DFT results

With HSE06 hybrid DFT, we obtain for PdPt₆Ti (P4/mmm) (ε_biax = +2% in the (001) plane) (remark: doubtful) an E_strained − E_unstrained of 8.854 meV per atom.
With AM05, we obtain for Al₃As₄B₃Sb₂ (P3m1) (ε_biax = +1.5% in the (0001) plane) (remark: doubtful: the k-mesh, or the interpolation on it, may be too coarse) an E_strained − E_unstrained of 2.869 meV per atom and an average in-plane stress (tensile positive) of 1.829 GPa.
With MACE-MPA-0 (machine-learned potential), we obtain for NiO₂Sb (C222₁) (uniaxially strained by +2% along [100]) (remark: doubtful: it relaxed to a cell whose proportions differ from the given one's by over 8%) an E_strained − E_unstrained of 0.732 meV per atom and a tension-positive uniaxial stress of 0.705 GPa.
With DFT (PBEsol), we obtain for BN (F-43m) (ε_biax = +2.4% in the (110) plane) an E_strained − E_unstrained of 20.34 meV per atom and an average in-plane stress (tensile positive) of 22.35 GPa.